First-principles data

HSE run on In3PtBa in I4mm finished: formation energy per atom = -0.66 eV per atom